At the PBEsol level, iridium tetrafluoride [Fdd2] (7.5 GPa) (remark: doubtful: differences from other cells or methods may come from unequal k-meshes, smearings or other settings) shows a largest spin moment on one atom of 0.438 μB. At the r²SCAN+D4 level, Kr [R-3m] (remark: doubtful: it includes the strain energy of another functional's geometry) shows an energy relative to the hcp structure of 0.31 meV/atom. At the r²SCAN level, SnHgAgLiS<sub>3</sub>Te [Cc] shows an energy relative to the P1 order of 67.16 meV/atom. According to HSE06, SnMgLi<sub>2</sub> [F-43m] (remark: doubtful: the gap is so narrow that the bands may be crossed or inverted) has a computed band gap of 0.11 eV. At the vdW-DF2 level, Hg<sub>2</sub>Cu<sub>2</sub>Ca<sub>3</sub>P<sub>4</sub> [P-3m1] shows a formation energy of -0.64 eV/atom. At the MACE-MPA-0 (machine-learned potential) level, silver bifluoride [P6<sub>3</sub>/mmc] ((0001) biaxial strain, ε<sub>∥</sub> = +2.4%, ε<sub>⊥</sub> = 0) shows an energy relative to the unstrained cell of 3.414 meV/atom and a mean in-plane stress, positive in tension of 1.427 GPa. According to MS-PBEl, GeSi<sub>8</sub>C [R3m] has a density of states within about 0.2 eV of the Fermi level of 0.029 states/eV per atom. According to r²SCAN+rVV10, AgNCO [Pm] has a computed smallest direct gap of 1.959 eV. According to GFN1-xTB (tight binding), Si3C4 [C2/m] (+4.5% shear strain between [100] and [010]) has a mean electron effective mass of 0.64 m_e. According to PET-MAD-S 1.6 (machine-learned potential), ordered YTe<sub>0.5</sub>S<sub>0.5</sub> [P6<sub>3</sub>/mmc] (remark: without LO-TO splitting) has a highest zone-center phonon frequency of 303 cm-1. At the r²SCAN level, Ag3RuF7 [Cm] shows a net magnetic moment of 0.18 μB/atom. According to r²SCAN-L, Ag<sub>5</sub>LaS<sub>4</sub> [C2/m] has a computed smallest direct gap of 0.509 eV. According to r²SCAN+rVV10, Pt<sub>7</sub>Au<sub>2</sub> [P-31m] (constrained to the Ru<sub>2</sub>Pt<sub>7</sub> lattice) has a density of states within about 0.2 eV of the Fermi level of 1.160 states/eV per atom. At the PET-MAD-S 1.6 (machine-learned potential) level, Rb<sub>2</sub>GeH<sub>5</sub>F [I4mm] shows a lowest optical phonon at the zone centre (negative if imaginary) of 63.97 cm⁻¹. At the TASK level, C<sub>12</sub>H<sub>6</sub>N<sub>2</sub>O<sub>2</sub>S<sub>2</sub> [P2<sub>1</sub>/c] (remark: doubtful) shows a mean electron effective mass of 3.24 m_e. At the HSE06+D3(BJ) level, CClN [Pmmn] shows a computed band gap of 7.11 eV.